First-principles data

[DFT (r2SCAN)] Be2SeS (I-42d): highest polar longitudinal frequency = 627 cm-1
[DFT (r2SCAN)] orthorhombic Si2ON2 (Cmc21): switching barrier upper bound = 359 meV/atom, ideal switching field upper bound = 91.6 MV/cm, non-polar reference's energy above the crystal = 359 meV/atom
[DFT (r2SCAN)] Hf6RhSb2 (P-62m): resistivity at 300 K (a) = 130 μΩ cm, resistivity at 300 K (c) = 19 μΩ cm
[r2SCAN+rVV10] orthorhombic SrCaZnBi2 intermetallic (Cmc21), evaluated at temperature T = 300 K: lattice thermal conductivity (a) = 1.9 W/(m K), lattice thermal conductivity (b) = 1.2 W/(m K), lattice thermal conductivity (c) = 1.0 W/(m K)